Computed values

According to r2SCAN+rVV10, a single Fe adatom on H/Ru(0001) (θ_H = 1 ML in fcc hollows) has a distance to the nearest H atom (at the easiest hop's saddle) of 1.77 Å, a height above the clean surface's outermost atom (at the easiest hop's saddle) of 0.92 Å, a Bader charge (at the easiest hop's saddle) of 0.64 e and a magnitude of its Hirshfeld spin moment (at the easiest hop's saddle) of 3.42 μB.